Simulation summary

Calculations on CaNd$_2$Os$_3$Si$_9$ (Fmm2) with r2SCAN (remark: 4f moments left out) yield a magnetization M of 0.00 Bohr magnetons per atom.
Calculations on Pb$_2$HfO$_6$ (Pbcn) with HSE06 yield a magnetization M of 0.00 Bohr magnetons per atom.
With r2SCAN, we obtain for LiBa$_2$AgTe$_2$F$_2$ (Pccm) a magnetization M of 0.00 Bohr magnetons per atom.
With r2SCAN, we obtain for KSc$_4$As$_3$Te$_2$ (P6$_3$/mmc) a magnetization M of 0.00 Bohr magnetons per atom.
Calculations on Mg$_4$Cd$_4$Zn$_7$GeSe$_{16}$ (P$\bar{4}$) with HSEsol yield a magnetization M of 0.00 Bohr magnetons per atom.
With r2SCAN+rVV10, we obtain for CsTaW6S14 (P-6) a magnetization M of 0.00 Bohr magnetons per atom.
Calculations on LaSc$_2$O$_4$ (C2/m) with r2SCAN yield a magnetization M of 0.00 Bohr magnetons per atom.
Calculations on NdYBI$_2$Br$_6$ (P1) with r2SCAN (remark: 4f moments left out) yield a magnetization M of 0.00 Bohr magnetons per atom.
Calculations on Na2AlF5 (Cmcm) with r2SCAN yield a magnetization M of 0.00 Bohr magnetons per atom.
With r2SCAN+U, we obtain for SrRuO$_3$(O$_2$) (P$\bar{1}$) a magnetization M of 0.00 Bohr magnetons per atom.
Calculations on Ni$_2$Te$_3$ (R$\bar{3}$c) with r2SCAN yield a magnetization M of 0.00 Bohr magnetons per atom.
With r2SCAN, we obtain for Sm$_5$Pt$_2$Pb (I4/mcm) (remark: 4f moments left out) a magnetization M of 0.07 Bohr magnetons per atom.
With r2SCAN+rVV10, we obtain for Bi$_{31}$TcAs$_{16}$TeS$_{31}$ (Pm) (remark: the magnetic order is undecided) a magnetization M of 0.00 Bohr magnetons per atom.
With r2SCAN+rVV10, we obtain for Nb2B3Sb (Cmcm) a magnetization M of 0.00 Bohr magnetons per atom.
Calculations on TlAg$_2$Zn$_2$(AsO$_4$)$_3$ (I4$_1$/acd) with r2SCAN yield a magnetization M of 0.00 Bohr magnetons per atom.
With r2SCAN, we obtain for Ta$_8$CuAu$_3$ (Pmmm) a magnetization M of 0.00 Bohr magnetons per atom.